DFT results

Na₃NpSb₃Se₈ in R3̄m by r2SCAN+rVV10 => computed minimum direct band gap 1.00 eV
intermetallic VMo₄Al in C2/m by r2SCAN meta-GGA => absorptive part ε2 of the interband dielectric function averaged from 800 to 2500 nm 53
intermetallic Sr₂Rh₃Ir in R3̄m by r2SCAN meta-GGA => computed Eg 0.00 eV
intermetallic BaSrMgAg in F4̄3m by r2SCAN meta-GGA => mean Ba Bader volume 32.8 Å3, mean Sr Bader volume 24.9 Å3, mean Mg Bader volume 40.3 Å3, mean Ag Bader volume 43.9 Å3